| Crystal | Case | Method | Remark | Result |
|---|---|---|---|---|
| the aqueous oxidation of the Si-Si bond of Si(OH)3-SiH3 (a cluster model of silicon) by H2O2 with H3O⁺ | 3 further explicit waters, etchant at 1 mol/L, its parts already together, multistep oxidation | ωB97M-V/C-PCM//B3LYP-D4 | this method missed its lab check | Δ‡G at 25 °C (greatest increase from the reactants or any preceding local minimum) 91.5 kJ/mol; log10 of the reaction rate per bond in 1/s from the Eyring equation at 25 °C with the preassociated etchant complex at 1 M -3.2 |
| aqueous cleavage of the Si-F bond of SiF3-F by HO2⁻ (keeping its O-O bond) | 3 further explicit waters, etchant at 1 mol/L, an alternative to the lowest path found, associative path | r2SCAN-D4/SMD//B3LYP-D4 | this method missed its lab check; rough, as a constrained structure stands in for a saddle | Δ‡G at 25 °C (greatest increase from the reactants or any preceding local minimum) 61.6 kJ/mol |
| cleavage of the Si–C bond in SiF<sub>3</sub>-CH<sub>3</sub>, a molecular model of low-k organosilicate glass, by the OH⁻ ion in water | no further explicit waters, etchant at 1 mol/L, associative path | LC-ωPBE-D3(BJ)/SMD//B3LYP-D4 | this method missed its lab check; with so few waters the separated reactants lie too high, so the etchant seems too reactive | Δ‡G at 25 °C (greatest increase from the reactants or any preceding local minimum) 156.7 kJ/mol; base-10 logarithm of the per-bond Eyring rate in s⁻¹ at 25 °C and an etchant concentration of 1 mol L⁻¹ -14.7 |
| the aqueous cleavage of the Si-C bond of Si(OH)3-C2H5 (a cluster model of a low-k film, as made or after a plasma) by water | 3 further explicit waters, in pure water, dissociative path | ωB97M-V/SMD//B3LYP-D4 | this method missed its lab check | Δ‡G at 25 °C (greatest increase from the reactants or any preceding local minimum) 205.5 kJ/mol; decadic logarithm of the Eyring–Polanyi rate per bond in s⁻¹ at 25 °C in neat water -23.2 |
| the aqueous cleavage of the Ga-O bond of Ga(OH)F(H2O)-OGa(OH)2(H2O) (a cluster model of Ga2O3) by F⁻ | 3 further explicit waters, etchant at 1 mol/L, a path on which the metal first binds the new group | r2SCAN-D4/SMD//B3LYP-D4 | this method missed its lab check; the metal has fewer neighbors than in many solids, so may react far more easily than its film; the metal may hold too few waters; ωB97M-V's barriers on metals are below measured ones; forms with a further bridge, which can be much lower, were left out | Δ‡G at 25 °C (greatest increase from the reactants or any preceding local minimum) 23.8 kJ/mol; base-10 logarithm of the per-bond Eyring rate in s⁻¹ at 25 °C and an etchant concentration of 1 mol L⁻¹ 8.6 |
| the aqueous cleavage of the Si-O bond of Si(CH3)(OH)2-OSiH3 (a cluster model of a low-k organosilicate) by H2F3⁻ | 3 further explicit waters, etchant at 1 mol/L, associative path | PBE0-D3(BJ)/SMD//B3LYP-D4 | this method missed its lab check | Δ‡G at 25 °C (greatest increase from the reactants or any preceding local minimum) 60.1 kJ/mol; base-10 logarithm of the per-bond Eyring rate in s⁻¹ at 25 °C and an etchant concentration of 1 mol L⁻¹ 2.3 |
| HF-induced cleavage of the Si–H bond in a Si(OSiH<sub>3</sub>)<sub>3</sub>-H cluster representing native silicon oxide in water | 3 further explicit waters, etchant at 1 mol/L, associative path | LC-ωPBE-D3(BJ)/SMD//B3LYP-D4 | this method missed its lab check | Δ‡G at 25 °C (greatest increase from the reactants or any preceding local minimum) 85.3 kJ/mol; base-10 logarithm of the per-bond Eyring rate in s⁻¹ at 25 °C and an etchant concentration of 1 mol L⁻¹ -2.1 |
| aqueous reaction in which the HO<sub>2</sub>⁻ anion oxidizes the germanium–silicon bond of the SiGe model cluster GeH<sub>3</sub>-SiH<sub>3</sub> | 3 further explicit waters, etchant at 1 mol/L, multistep oxidation | ωB97M-V/C-PCM//B3LYP-D4 | this method missed its lab check; ωB97M-V's barriers for Ge and SiGe are far above those from measured etch rates | Δ‡G at 25 °C (greatest increase from the reactants or any preceding local minimum) 35.1 kJ/mol; base-10 logarithm of the per-bond Eyring rate in s⁻¹ at 25 °C and an etchant concentration of 1 mol L⁻¹ 6.7 |